DFT results

Si-H scission by H2O (aq., Si(GeH3)2F-H cluster for SiGe), associative mechanism, in pure water, 3 extra water molecules treated explicitly by ωB97M-V/SMD//B3LYP-D4 (remark: this method missed its lab check) → gas-phase electronic contribution to the activation free energy at 25 °C 59.8 kJ/mol, continuum solvation component of the Gibbs free energy barrier at 25 °C -17.3 kJ/mol, vibrational zero-point term in the activation Gibbs energy at T = 25 °C -7.7 kJ/mol, thermal correction to ΔH‡ at 25 °C (ZPE not included) -0.4 kJ/mol, −TΔ‡S (25 °C) 45.1 kJ/mol
one potassium atom on an unsupported, defect-free monolayer of 1T-PtSe2 by HSE06+rVV10 on r²SCAN+rVV10 geometries (remark: the same calculation in r2SCAN+rVV10 missed its lab check) → depth of the deepest binding site below the free-atom energy (positive if bound) 1.93 eV
aqueous [RuF(OH)4(H2O)]²⁻, octahedral, doublet by ωB97M-V/SMD//B3LYP-D4 with no outer waters → IAO partial charge of Ru 1.33 e, IAO partial charge on coordinated F -0.78 e, mean q_IAO per OH ligand -0.67 e, net IAO charge on the coordinated water molecule 0.13 e, charge of the most positive hydrogen atom in the intrinsic atomic orbital basis 0.428 e, unpaired spin population on the Ru atom 0.89
amorphous InGaZnO4 of low density (4.75 g/cm³), O vacancy (charge +1; the missing O was bonded to 1 In and 2 Ga; nearest metals In at 1.8 Å, Ga at 1.8 Å, Ga at 2.8 Å, Ga at 3.2 Å and Zn at 3.6 Å) by r2SCAN (remark: not checked against measurements; a learned potential made the glass; this form is never the stable one in HSE06) → root-mean-square width of the entire electron spin resonance spectrum arising from indium, gallium and hydrogen hyperfine interactions 149.6 mT, rms EPR linewidth ΔB_rms (whole pattern, In, Ga and H hyperfine structure, top-contributing nucleus left out) 55.7 mT, spin-density participation ratio normalised to a cell of about 170 atoms 0.051
S at the Rh(111)/β-Si3N4(0001) coincidence interface, 1.56 nm² of interface per solute atom, surface cell ratio 25:3, relative rotation 30°, residual Si3N4 strain 2% / 2% by PBEsol (remark: the same calculation in r2SCAN missed its lab check; an idealized interface, with no sites tried inside the Si3N4) → Rice-Wang ΔW_sep per solute, solute retained on the cleaved Rh surface (< 0 embrittling) -1.34 eV
bare SrO-terminated tetragonal SrTiO3(001), etch step PF3(g) → F (on 3 Sr and 1 Ti) + PF2 (on 1 O and 2 Sr) (PF3 breaking its P-F bond), periodic surface cell, 1.21 nm² in area by r²SCAN+rVV10 (remark: the saddle covers only a later part of the step; the saddle may be that of another motion) → q_Bader(Sr, reacting atom) at the TS 1.66 e, q_Bader(O, reacting atom) at the TS -1.56 e, q_Bader(P, reacting atom) at the TS 2.34 e, q_Bader(F, reacting atom) at the TS -0.85 e
N_O in the W(110)/a-HfO2/W(110) stack with 6.2 excess O per nm², interface 1, a-HfO2 side, 9.4 Å from the electrode's surface plane, site bonded to 4 Hf, 8.8×10¹³ /cm² by HSE06 (remark: one site in one model) → defect charge q for the Fermi level at that of the electrode -1 e, Bader charge transfer from defect to electrode, in electrons gained by the electrode -0.38, shortest bond length of the N atom, to Hf 2.05 Å, Bader charge of the N atom -1.79 e
reaction Mo(N(CH3)2)4(g) + 0.3429 CH3CH2I(g) + 4/5 H2(g) → Mo(s) + 24/7 HN(CH3)2(g) + 0.3429 CH2CHI(g) + 2/7 C2H6(g) + 4/7 HCN(g) by rev-vdW-DF2 (remark: this method missed its lab check, putting depositions too far uphill) → electronic reaction energy ΔE_r -0.11 eV, free energy of reaction, ΔG_r, at 200 °C and a partial pressure of 1 bar for each gas -1.98 eV, free energy of reaction, ΔG_r, at 300 °C and a partial pressure of 1 bar for each gas -2.38 eV, free energy of reaction, ΔG_r, at 400 °C and a partial pressure of 1 bar for each gas -2.77 eV
layered hexagonal Al0.67Sc0.33N doped with 8.33 cat% In, held flat, fully relaxed, single Al28Sc16In4N48 SQS by r²SCAN+rVV10 (remark: not checked against measurements) → lattice parameter a 3.467 Å, unit-cell parameter c 4.345 Å
gaseous Rh(Me-amd)(CO), name: carbonyl(N,N'-dimethylacetamidinato)rhodium by binary-encounter-Bethe (BEB) theory on Hartree-Fock orbitals with an ωB97M-V threshold (remark: not checked against measurements; Hartree-Fock's electronic state may differ from DFT's) → total electron impact ionisation cross-section at 50 eV 20.8 Å², total electron impact ionisation cross-section at 70 eV 22.4 Å², total electron impact ionisation cross-section at 100 eV 22.2 Å², total electron impact ionisation cross-section at 200 eV 18.2 Å², total electron impact ionisation cross-section at 500 eV 11.0 Å², total electron impact ionisation cross-section at 1000 eV 6.73 Å²
gaseous Ni(EtCp)2 by ωB97M(2)//PBE0-D3(BJ) → energy of the BS singlet above the triplet 23.2 kJ/mol
amorphous SiO2 with 4.1 OH per nm², reaction O-[C3H9Si]* + ZnEt2 → O-ZnEt* + [C3H9Si]Et (ZnEt2 = diethylzinc) at a full inhibitor layer of (dimethylamino)trimethylsilane (bound by SiMe3(NMe2) + H* → SiC3H9* + C2H7N; 2.8 per nm²), 1.45 nm² cell by rev-vdW-DF2//r²SCAN+rVV10 (remark: not checked against measurements; one patch of a glass that a learned potential made; the slab has a lower form) → ΔE‡ relative to the separated reactants 1.68 eV, activation barrier from the adsorbed state 2.14 eV, ΔE_rxn (separated reactants → adsorbed products) -0.32 eV, reaction energy from the separated reactants to the separated products 0.15 eV
dissociative electron capture by gaseous SiH2F to give SiH2⁻ and atomic fluorine by r²SCAN-D4//ωB97X-D3(BJ) (remark: not checked against measurements) → 0 K thermochemical threshold energy 4.29 eV
the gas-phase dissociative ionization e⁻ + ClF → Cl⁺ + F + 2 e⁻ by r²SCAN-D4//ωB97X-D3(BJ) (remark: not checked against measurements) → 0 K thermochemical threshold energy 15.62 eV
an O vacancy near the interface of amorphous Al2O3 on bixbyite In2O3(001), 1.9 Å into the amorphous Al2O3 from interface 2, at a site bonded to 3 Al, Fermi level at the VBM of bixbyite In2O3, against O2 molecules by r2SCAN (remark: one site in one model; a lower structure may be missing; not checked against measurements) → E_form(q = +2) -1.19 eV
aqueous cleavage of the Si-N bond of Si(NHSiH3)2F-NHSiH3 (a cluster model of silicon nitride) by HO2⁻ (keeping its O-O bond), 3 added explicit waters, c(etchant) = 1 mol/L, along the associative path by ωB97M-V/SMD//B3LYP-D4 (remark: this method missed its lab check) → Gibbs free energy of the reactant complex relative to the separated reactants at 25 °C 20.4 kJ/mol, free energy of the Si–O bond-forming transition state TS1 relative to the isolated reactants at 25 °C 32.3 kJ/mol, ΔG for forming the first intermediate, an adduct, from the separate reactants at 25 °C -18.0 kJ/mol, second-intermediate free energy referenced to the free reactants (adduct, 25 °C) 21.6 kJ/mol, G(TS3, Si-N breaking) − ΣG(isolated reactants) at 25 °C 21.9 kJ/mol, relative Gibbs energy of the post-reaction complex (25 °C, separated reactants as zero) -36.6 kJ/mol
hydroxylated α-Al2O3(0001), with 15.3 bridging OH per nm², band of the O-H stretch of hydrogen-bonded OH bonded to two Al (7 modes per cell), 1.4 nm² cell by rev-vdW-DF2 (remark: such values missed their lab check in r2SCAN+rVV10) → intensity-weighted ⟨ν̃_harm⟩ 3420 1/cm
fluorine-passivated β-Ga2O3(010) with 11.6 fluorine atoms per nm², reaction Ga* + 3 F* + CH3COOH(g) → Ga vacancy + GaF2(CH3COO)(g) + HF(g) at a top Ga atom (originally bonded to 3 F and 2 O), periodic surface cell, 1.37 nm² in area by rev-vdW-DF2//r²SCAN+rVV10 (remark: r2SCAN+rVV10 missed its lab check on which materials etch; the surface is metastable, as it has a lower form) → overall reaction energy per removed atom 3.49 eV
gas-phase dissociative electron attachment e⁻ + Si(nPr)(OMe) → Si(OMe) + nPr⁻ by B2GP-PLYP-D3(BJ)//ωB97X-D3(BJ) (remark: not checked against measurements) → 0 K thermochemical threshold energy 3.03 eV
bare Co(0001) slab, reaction Ta(NMe2)5 → C10H29N5Ta* + H* (by C-H scission; Ta(NMe2)5 = pentakis(dimethylamido)tantalum), 0.84 nm² of surface per supercell by rev-vdW-DF2//r²SCAN+rVV10 (remark: not checked against measurements) → reaction energy from the separated reactants to the adsorbed products, with the surface annealed -1.42 eV
bare Cu(111) slab, reaction RuO4 → RuO3* + O* at a full inhibitor layer of hexafluoroacetylacetone (enol) (bound by Hhfac → C5HO2F6* + ½ H2; 2.7 per nm²), less one molecule per cell,, 1.48 nm² of surface per supercell by r²SCAN+rVV10 (remark: an unconfirmed saddle; the inhibitors move aside, over an unknown barrier) → reacting Ru-O distance at the transition state 2.27 Å, reacting Ru-Cu distance at the transition state 2.44 Å, reacting O-Cu distance at the transition state 1.95 Å
gas-phase dissociative ionization e⁻ + GaMe2Cl → GaMeCl + CH3⁺ + 2 e⁻ by CCSD(T)//ωB97X-D3(BJ) (remark: not checked against measurements) → 0 K thermochemical threshold energy 13.04 eV
zinc-blende InP [F-43m], Zr on In's site, charge +1, no free-carrier scattering, 1e20 defects/cm³ by r²SCAN + T-matrix and Boltzmann transport (remark: this method missed its lab check on dopants that give free carriers; the defect's scattering is probably a little low) → κ_L (300 K, defect IFC perturbation only) 32.2 W m⁻¹ K⁻¹
S substituting for one Ni atom at a depth of 1.7 Å in Ni/Si-terminated NiSi(111), unit cell with b < a < c, S leaves the site during geometry optimization by r²SCAN+rVV10 on rescaled rev-vdW-DF2 geometries (remark: the same calculation in rev-vdW-DF2 missed its lab check on pure metals; a host atom moved far off its site; metastable, as the impurity lies lower away from the site) → substitution energy E_sub with μ_S = E(H2S) − E(H2) in the gas phase and μ_Ni from FM bulk Ni 1.65 eV, seg. energy (ref. like site at depth 4.0 Å, negative favors this site) -1.57 eV